Task: estimate the HSE06 result for the complex formed by aluminum-site lithium and aluminum-site boron in wurtzite AlN (charge -1, spin 1/2, about C1 symmetry, nucleus: Li with 3 N at 1.94 to 1.97 Å, part of the defect, 2.47 Å from the atom with the most spin).
Answer: ⁷Li A-tensor eigenvalue with the smallest absolute value -0.09 MHz, ⁷Li A-tensor eigenvalue with the second-largest absolute value -7.40 MHz and ⁷Li A-tensor eigenvalue with the largest absolute value -7.52 MHz